At the PBE+rVV10L level, In2GeSiO7 (Cm) shows a directionally averaged hole effective mass (harmonic mean) of 1.978 m₀.